[binary-encounter-Bethe (BEB) theory on Hartree-Fock orbitals with an ωB97M-V threshold] gaseous SeO2(OH), name: hydroxodioxoselenium (remark: this method missed its lab check; its ionization threshold is unsure): maximum total ionisation cross section by electron impact = 6.95 Å²
[binary-encounter-Bethe (BEB) theory on G0W0 levels//ωB97X-D3(BJ)] gaseous Sn(OEt), name: ethoxotin (remark: this method missed its lab check): maximum total ionisation cross section by electron impact = 12.4 Å²
[binary-encounter-Bethe (BEB) theory on G0W0 levels//ωB97X-D3(BJ)] gaseous RuH(PF3), name: hydrido(trifluorophosphine)ruthenium (remark: not checked against measurements): maximum total ionisation cross section by electron impact = 13.8 Å², peak position of the electron-impact ionization cross section = 86 eV
[binary-encounter-Bethe (BEB) theory on G0W0 levels//ωB97X-D3(BJ)] gaseous Al(NCO), name: (isocyanato)aluminium (remark: this method missed its lab check): maximum total ionisation cross section by electron impact = 7.95 Å²